Computed values

According to GGA-PBE, Na2TaBiO6 (P4/mmm, No. 123) (uniaxially strained by -1% along [100]) has a strain energy of 1.463 meV atom⁻¹ and a longitudinal stress in uniaxial tension (+) or compression (−) of -3.315 GPa.
At the GGA-PBEsol level, In2AlP2As (Cm) (+1% uniaxial strain along [010]) shows a calculated smallest direct gap of 0.903 eV.
According to GGA-PBE, ZrMoSi2 (R-3m) has a Debye characteristic temperature from elastic data of 352.9 K.
According to GGA-PBEsol, NiHgF3 (Pm-3m, No. 221) (magnetic moments reversed on every other (110) plane) (remark: doubtful) has a DOS near EF (about ±0.4 eV) of 0.459 states/eV per atom.